Computed values

When the reaction GeH2* → Ge* + H2(g) (elimination from an adsorbed fragment; the group's H leaves with one of its own H atoms) bridging neighbouring atoms of two dimers in one row (Ge and Ge) on otherwise H-passivated Si(001)-2×1 surface with Ge as the topmost atomic layer (slab model with a 2.36 nm² lateral cell) is calculated with transition-state theory on RPBE//r2SCAN+rVV10 (remark: not checked against measurements; a lower path may exist), the log10 of the rate constant of crossing the barrier in s⁻¹ (400 °C) is 3.2, the log10 of the rate constant of crossing the barrier in s⁻¹ (600 °C) is 5.6, the log10 of the rate constant of crossing the barrier in s⁻¹ (800 °C) is 7.2 and the log10 of the rate constant of crossing the barrier in s⁻¹ (1000 °C) is 8.3.
We ran transition-state theory on HSE06-D3(BJ)//r2SCAN+rVV10 with a CCSD(T) cluster correction on the reaction BCl3(g) → BCl2* + Cl* (dissociative adsorption) at two bonded surface atoms (bare Si and bare Si) on otherwise H-covered Si(110) (1.25 nm² cell) (remark: r2SCAN+rVV10 missed its lab check on barriers; a barrierless path may exist) and found that its log10 of the rate constant of crossing the barrier in s⁻¹ (from the adsorbed state, 800 °C) is 11.7 and its log10 of the rate constant of crossing the barrier in s⁻¹ (from the adsorbed state, 1000 °C) is 11.7.
We ran transition-state theory on r2SCAN+rVV10 on the reaction O-Sn(NMe2)3* + OH → O-Sn(NMe2)2(NMeCH2)* + H2O (hydrogen abstraction by a radical; following O-H* + Sn(NMe2)4 → O-Sn(NMe2)3* + HNMe2; the grafted Sn is bonded to one O of the surface) on SiO2(101) surface (α-cristobalite) bearing 4.9 OH/nm² as single silanols (slab model with a 1.63 nm² lateral cell) (remark: not checked against measurements; depends on whether the radical takes a hydrogen bond; the products lie above the transition state; the surface has already gained unpaired spins) and found that its log10 of the rate constant of crossing the barrier in s⁻¹ (from the adsorbed state, 100 °C) is 4.2, its log10 of the rate constant of crossing the barrier in s⁻¹ (from the adsorbed state, 200 °C) is 5.9, its log10 of the rate constant of crossing the barrier in s⁻¹ (from the adsorbed state, 300 °C) is 7.0 and its log10 of the rate constant of crossing the barrier in s⁻¹ (from the adsorbed state, 400 °C) is 7.8.
When the reaction Ge-H* + ZnEt2 → Ge-ZnEt* + C2H6 (ligand exchange on a hydrogen-ended surface) on H-saturated Ge(100)-(2×1) dimer surface, one H per dimer atom (slab model with a 1.28 nm² lateral cell) is calculated with transition-state theory on ωB97M-V//r2SCAN+rVV10 with a CCSD(T) cluster correction (remark: not checked against measurements), the log10 of the rate constant of crossing the barrier in s⁻¹ (from the adsorbed state, 100 °C) is -5.5, the log10 of the rate constant of crossing the barrier in s⁻¹ (from the adsorbed state, 200 °C) is -1.6, the log10 of the rate constant of crossing the barrier in s⁻¹ (from the adsorbed state, 300 °C) is 0.9 and the log10 of the rate constant of crossing the barrier in s⁻¹ (from the adsorbed state, 400 °C) is 2.7.
We ran transition-state theory on RPBE//r2SCAN+rVV10 on the reaction HfCl3* → HfCl2* + Cl* (further dissociation; following HfCl4 → HfCl3* + Cl*; the grafted Hf is bonded to three O of the surface) on clean ZnO(10-10) (wurtzite) (slab model with a 1.34 nm² lateral cell) (remark: not checked against measurements) and found that its log10 of the rate constant of crossing the barrier in s⁻¹ (100 °C) is 10.5, its log10 of the rate constant of crossing the barrier in s⁻¹ (200 °C) is 10.9, its log10 of the rate constant of crossing the barrier in s⁻¹ (300 °C) is 11.2 and its log10 of the rate constant of crossing the barrier in s⁻¹ (400 °C) is 11.4.
We ran transition-state theory on RPBE//r2SCAN+rVV10 on the reaction C2H5* → H* + C2H4(g) (β-hydride elimination; the group's β H atom goes to a surface Ga atom that is two bonds from its site) at two neighbouring top atoms (Ga-C2H5 and Ga-H) on GaN(0001) with co-adsorbed H on surrounding sites (three-quarters of the surface atoms H-terminated, A = 1.05 nm² per cell) (remark: not checked against measurements; the products lie above the transition state) and found that its log10 of the rate constant of crossing the barrier in s⁻¹ (700 °C) is 7.9, its log10 of the rate constant of crossing the barrier in s⁻¹ (900 °C) is 8.8 and its log10 of the rate constant of crossing the barrier in s⁻¹ (1100 °C) is 9.4.
We ran transition-state theory on RPBE//r2SCAN+rVV10 on the etch step *RuF + *F → RuF2(g) (the Ru is an adatom, and takes F from the terrace) on Ru(0001) with 4.0×10¹⁴ F/cm² on its terrace (periodic surface cell, 1.01 nm² in area) (remark: not checked against measurements; the products lie above the transition state) and found that its log10 of the rate constant of crossing the barrier in s⁻¹ (25 °C) is 3.4, its log10 of the rate constant of crossing the barrier in s⁻¹ (250 °C) is 7.3 and its log10 of the rate constant of crossing the barrier in s⁻¹ (600 °C) is 9.4.
We ran transition-state theory on r2SCAN+rVV10 on the reaction C (adatom) + Si (top layer) → C (top layer) + Si (adatom) (an adatom's exchange into the top layer) on clean Si(001)-2×1, strained by −1.5% in its plane (2.29 nm² cell) (remark: not checked against measurements) and found that its log10 of the rate constant of crossing the barrier in s⁻¹ (400 °C) is 5.1, its log10 of the rate constant of crossing the barrier in s⁻¹ (600 °C) is 6.9, its log10 of the rate constant of crossing the barrier in s⁻¹ (800 °C) is 8.1 and its log10 of the rate constant of crossing the barrier in s⁻¹ (1000 °C) is 8.9.
We ran transition-state theory on r2SCAN+rVV10 on the reaction SiH2Cl* → SiH2* + Cl* (further dissociation; following SiH2Cl2 → SiH2Cl* + Cl*; the grafted Si is bonded to three Rh of the surface) on bare Rh(111) (0.99 nm² cell) (remark: not checked against measurements; r2SCAN+rVV10's magnetism here may be an artefact) and found that its log10 of the rate constant of crossing the barrier in s⁻¹ (from the start of the path, 100 °C) is 11.8, its log10 of the rate constant of crossing the barrier in s⁻¹ (from the start of the path, 200 °C) is 12.0, its log10 of the rate constant of crossing the barrier in s⁻¹ (from the start of the path, 300 °C) is 12.1 and its log10 of the rate constant of crossing the barrier in s⁻¹ (from the start of the path, 400 °C) is 12.2.
We ran transition-state theory on rev-vdW-DF2//r2SCAN+rVV10 on the etch step *TiCl + *Cl → TiCl2(g) (the Ti is an adatom, and takes Cl from the terrace) on Ti(0001) with 3.4×10¹⁴ Cl/cm² on its terrace (periodic surface cell, 1.19 nm² in area) (remark: not checked against measurements; its electronic state is in doubt; r2SCAN+rVV10's magnetism here may be an artefact; the products lie above the transition state) and found that its log10 of the rate constant of crossing the barrier in s⁻¹ (25 °C) is 9.2, its log10 of the rate constant of crossing the barrier in s⁻¹ (250 °C) is 10.6 and its log10 of the rate constant of crossing the barrier in s⁻¹ (600 °C) is 11.4.
We ran transition-state theory on rev-vdW-DF2//r2SCAN+rVV10 on the reaction N-H* + N-SiH3* → (N)2SiH2* + H2 (later ligand exchange; following N-H* + SiH3(NiPr2) → N-SiH3* + HNiPr2; the grafted Si is bonded to one NH of the surface) on β-Si3N4(0001), surface coverage 6.0 NH2 nm⁻² and 6.0 NH nm⁻² (slab model with a 1.50 nm² lateral cell) (remark: r2SCAN+rVV10 missed its lab check on barriers) and found that its log10 of the rate constant of crossing the barrier in s⁻¹ (100 °C) is -16.5, its log10 of the rate constant of crossing the barrier in s⁻¹ (200 °C) is -10.6, its log10 of the rate constant of crossing the barrier in s⁻¹ (300 °C) is -6.8 and its log10 of the rate constant of crossing the barrier in s⁻¹ (400 °C) is -4.1.